Calculated properties

At the AM05 level, RbNa2 (P-3m1) (remark: doubtful: it includes the strain energy of another functional's geometry) shows a mixing energy relative to Rb and Na in the Im-3m structure of 52.71 meV per atom.